Calculated properties

Hf₀.₅Zr₀.₅O₂, tetragonal, S.G. P42/nmc, cation sites 6.25% Ca and 6.25% W, fully relaxed, single Hf₁₄Zr₁₄Ca₂W₂O₆₄ SQS | r²SCAN+rVV10 (remark: the tetragonal cell is distorted, and is tetragonal only on average) | effective coordination number around W: 4.9 | mean W bond length: 1.870 Å | effective coordination number around O: 3.1 | mean O bond length: 2.110 Å
polar orthorhombic (Pca21) Hf₀.₅Zr₀.₅O₂ with Y on 12.5% of the cation sites and W on 6.25% of the cation sites, fully relaxed, single Hf₁₃Zr₁₃Y₄W₂O₆₄ SQS | r²SCAN+rVV10 | effective coordination number around W: 5.5 | mean W bond length: 1.930 Å | effective coordination number around O: 3.2 | mean O bond length: 2.122 Å